Simulation summary

When Mg2GaN (R-3m) is calculated with BEEF-vdW, the K_0 is 58 GPa.
We ran r2SCAN on Co1 Si1 Ta1 (Pnma) and found that its length of lattice vector a is 6.183 Å, its unit-cell edge length b is 3.631 Å, its unit-cell edge length c is 6.976 Å, its ρ is 11.36 g/cm3, its avg. NN distance r_NN is 2.384 Å and its d_min(Co–any atom) is 2.272 Å.
When Ba1 F2 (Fm-3m) at ambient pressure is measured, the refractive index is 1.47 (nominal over transparency range). When Ba1 F2 (P63/mmc) (at 16 GPa) is calculated with WC, the threshold energy for strong absorption (10 per micrometer) is 7.333 eV, the optical reflectivity at a wavelength of 589 nm is 7.825 %, the refractive index at 589 nm is 1.777, the extinction coefficient κ (λ = 589 nm) is 0.000, the refractive index at 193 nm is 2.036 and the extinction coefficient κ (λ = 193 nm) is 0.001.
When Hf1 Mo2 O10 Ti1 (P-1) (uniaxial strain ∥ [001]: +2.4%, transverse dimensions constant) is calculated with HSE06, the theoretical direct band gap is 3.730 eV, the strain energy is 7.007 meV atom⁻¹ and the uniaxial stress (+ tensile, − compressive) is 5.715 GPa.